First-principles data

Calculations on Ru2Pt (space group I4/mmm, no. 139) with hybrid DFT (HSE06) yield an average DOS within approximately ±0.2 eV of the Fermi level of 0.668 states/eV per atom and a Fermi-surface average of vF of 6.881 10⁵ m/s.
Calculations on YZrSnC (space group P-6m2, no. 187) with hybrid DFT (HSE06) yield an average DOS within approximately ±0.2 eV of the Fermi level of 0.278 states/eV per atom.
Calculations on TaAl2 (space group Cmmm, no. 65) with DFT (LDA) yield an average DOS within approximately ±0.2 eV of the Fermi level of 0.438 states/eV per atom.
Calculations on TaCuZn2 (space group P4/mmm, no. 123) with hybrid DFT (HSE06) yield an average DOS within approximately ±0.2 eV of the Fermi level of 0.291 states/eV per atom, a Fermi-surface average of vF of 7.805 10⁵ m/s, a modulus of rigidity (Hill average) of 67.83 GPa, a Young's modulus E in the Hill approximation of 174.1 GPa, an elastic stiffness c11 of 251.1 GPa and an elastic stiffness c12 of 72.69 GPa.
Calculations on La3AsS2 (space group Immm, no. 71) with hybrid DFT (HSE06) yield an average DOS within approximately ±0.2 eV of the Fermi level of 0.356 states/eV per atom, a modulus of rigidity (Hill average) of 45.91 GPa, a Young's modulus E in the Hill approximation of 115.6 GPa, a Poisson's ratio νH in the Hill approximation of 0.259, an aggregate compressional wave velocity VP of 4.940 km/s and a speed of sound (shear waves, polycrystal) of 2.818 km/s.
Calculations on Hf3Sn (space group Pm-3n, no. 223) (in the unit cell of Nb3Sn) with rev-vdW-DF2 yield an average DOS within approximately ±0.2 eV of the Fermi level of 1.078 states/eV per atom.
Calculations on Mg3Cu2In (space group P4/mmm) (+1.5% biaxial strain in the (001) plane) with HSE12 yield an average DOS within approximately ±0.2 eV of the Fermi level of 0.268 states/eV per atom.
Calculations on Sc2RuIn (space group P4/mmm, no. 123) with hybrid DFT (HSE06) yield an average DOS within approximately ±0.2 eV of the Fermi level of 0.223 states/eV per atom.
With hybrid DFT (HSE06), we obtain for IrRu3 (space group P63/mmc, no. 194) an average DOS within approximately ±0.2 eV of the Fermi level of 0.677 states/eV per atom.
With MVS, we obtain for Ge3Si2C (space group I-4m2, no. 119) (biaxial ε∥ = -1%, (001) plane) an average DOS within approximately ±0.2 eV of the Fermi level of 0.015 states/eV per atom.
Calculations on ScGeS (space group P4/nmm) with r2SCAN+SOC yield an average DOS within approximately ±0.2 eV of the Fermi level of 0.300 states/eV per atom.
With DFT (r2SCAN), we obtain for PdZnSb2 (space group P-3m1) an average DOS within approximately ±0.2 eV of the Fermi level of 0.372 states/eV per atom, a Fermi-surface average of vF of 6.883 10⁵ m/s, an orientationally averaged unscreened plasma frequency of 5.646 eV, an in-plane Drude plasma frequency of 5.911 eV, an intraband plasma energy for polarisation parallel to the c axis of 5.074 eV and a ⟨ρλ⟩ (orientational average) of 14.09 10⁻¹⁶ Ω m².